Simulation summary

Crystal & Symmetry & Case & Functional & Remark & Result & experimental value \\
\hline
V5Cu & Cmmm & - & DFT (PBEsol) & - & Debye temperature from elastic constants 408.5 K & - \\
MnPtAg & I4mm & - & DFT (LDA) & - & net spin moment 1.28 μ_B/atom & - \\
rhombohedral RbK₄AuP₂ & R3̄m & - & PET-MAD-S 1.6+D3(BJ) (machine-learned potential) & - & volume 29.5 Å^3/atom & - \\
BeCdZn2S4 & R3m & - & DFT (PBEsol) & - & static dielectric constant ε$_0$ 9.2 & - \\
Na$_2$Cu$_2$ZrSe$_4$ & C2/m & keeping the Na$_2$Cu$_2$ZrS$_4$ lattice & DFT (PBEsol) & - & near-Fermi-level density of states (DOS, window half-width ≈ 0.2 eV) 0.099 states/eV per atom & - \\
BaAg$_2$SnO$_4$ & I222 & - & SevenNet-0 (machine-learned potential) & - & minimum optical phonon frequency ω$_{min}$ at the Γ point (imaginary modes negative) 44.94 cm-1 & - \\
ZrP2O6F2 & P-3m1 & +2% biaxial strain in the (0001) plane & r2SCAN+D3(BJ) & doubtful & unit-cell parameter c 5.551 angstrom; strain perpendicular to the (0001) plane -4.445 % & - \\
YScCS & P$\bar{3}$m1 & - & PET-MAD-S 1.6 (machine-learned potential) & - & heat of formation -1.54 eV atom⁻¹ & - \\
Sr$_3$SiO & Imma & - & HISS & - & CBM effective mass 0.14 mₑ & - \\
SrRhSi & P4/nmm & - & PBEsol+U & - & calculated energy band gap 0.00 eV & - \\
Mg$_2$CoSn & P6$_3$/mmc & -1% strain applied along the [11$\bar{2}$0] axis & DFT (PBEsol) & without LO-TO splitting & top zone-centre optical mode 291 cm-1 & - \\
ReRuRhGe & F-43m & - & DFT (PBEsol) & - & volume 14.1 Å^3/atom & - \\
NaAlS$_2$ & P$\bar{3}$m1 & - & HSE12 & - & calculated energy band gap 4.03 eV & - \\
Sn$_5$Ge$_2$Si$_3$ & R3m & - & PET-OMAD-S (machine-learned potential) & - & minimum optical phonon frequency ω$_{min}$ at the Γ point (imaginary modes negative) 26.66 cm-1 & - \\
L21 Co$_2$FeAl & - & (001)-plane biaxial strain: -2% & DFT (r2SCAN) & - & net spin moment 1.25 μ_B/atom & unstrained Co2FeAl (Fm-3m): saturation moment per atom 1.24 μB (bulk) \\
TaNbSi$_2$C$_4$ & P3m1 & (10$\bar{1}$0)-plane biaxial strain: -4.5% & hybrid DFT (HSE06) & - & calculated energy band gap 0.00 eV & - \\
AgIn & P$\bar{1}$ & - & PET-OMAD-S (machine-learned potential) & - & volume 20.3 Å^3/atom & - \\
HfTi$_4$S$_4$Se$_6$ & P3m1 & -1.2% strain applied along the [1$\bar{1}$00] axis & r2SCAN+D3(BJ) & - & volume 21.2 Å^3/atom & - \\
Mg$_2$AuZn$_3$ & R$\bar{3}$m & - & MACE-MPA-0 (machine-learned potential) & - & minimum optical phonon frequency ω$_{min}$ at the Γ point (imaginary modes negative) 38.80 cm-1 & - \\
Mg$_6$Se$_4$TeS & Cm & - & PET-OMat-S (machine-learned potential) & - & minimum optical phonon frequency ω$_{min}$ at the Γ point (imaginary modes negative) 40.33 cm-1 & - \\
HfSn$_3$O$_8$ & P$\bar{4}$m2 & -0.5% strain applied along the [001] axis & rMS-RPBEl & - & ΔE vs. the undeformed cell 0.206 meV/atom; axial stress under uniaxial loading (tensile positive) -0.666 GPa & - \\
HgPbF$_6$ & R$\bar{3}$ & - & r2SCAN+rVV10 & - & volume 15.3 Å^3/atom & - \\
Mg$_2$LaZn$_2$ & I4/mmm & - & DFT (r2SCAN) & without LO-TO splitting & top zone-centre optical mode 263 cm-1 & - \\
MgO (magnesium oxide) & P4$_2$/mnm & - & DFT (r2SCAN) & - & unit-cell edge length a 5.490 angstrom; unit-cell parameter c 3.263 angstrom; volumetric mass density 2.722 g/cm³; nearest-neighbor distance averaged over all atoms 1.948 angstrom; minimum distance from Mg to its nearest neighbors 1.948 angstrom; largest Mg–ligand distance in the first coordination shell 1.992 angstrom & MgO (Fm-3m): density 3570 kg/m³ (323 to 373 K) \\
MgZnSn$_2$As$_4$ & I$\bar{4}$ & (100)-plane biaxial strain: -1% & hybrid DFT (HSE06) & - & calculated energy band gap 0.96 eV & - \\
MgHg3S2Te2 & R3m & +2% biaxial strain in the (0001) plane, other dimensions held & DFT (r2SCAN) & - & calculated energy band gap 0.00 eV & - \\
m-zirconia & - & -2.4% strain applied along the [010] axis & DFT (PBEsol) & - & minimum optical phonon frequency ω$_{min}$ at the Γ point (imaginary modes negative) 80.52 cm-1; isotropic average of the lattice thermal conductivity tensor at room temperature 10.56 W m-1 K-1; κ$_l$,avg (300 K, no isotope scattering) 10.66 W m-1 K-1 & ZrO2 (monoclinic, P21/c): thermal conductivity 7.1 W/(m K) (ceramic, 298 K, undoped) \\
ZnScAlSe$_3$Te & P1 & keeping the ZnGaAlSe$_3$Te lattice & SCAN & - & calculated energy band gap 1.68 eV & - \\
B$_2$NP & P$\bar{4}$m2 & - & DFT (PBEsol) & doubtful: the gap is so narrow that the bands may be inverted & CBM effective mass 0.23 mₑ & - \\
Nb$_3$Ru$_4$Al & I4/mmm & - & DFT (PBEsol) & - & near-Fermi-level density of states (DOS, window half-width ≈ 0.2 eV) 0.727 states/eV per atom; arithmetic mean of the Voigt and Reuss shear moduli 94.16 GPa; Hill Young's modulus E$_H$ 251.1 GPa; C11 376.6 GPa; C12 164.8 GPa; C13 212.1 GPa & - \\
Hf2SnS6 & P-3m1 & - & hybrid DFT (HSE06) & - & calculated energy band gap 1.88 eV & - \\
CdGa$_2$Se$_2$Te$_2$ & C2 & keeping the MgGa$_2$Se$_2$Te$_2$ lattice & hybrid DFT (HSE06) & - & calculated E$_g$^dir 1.946 eV & - \\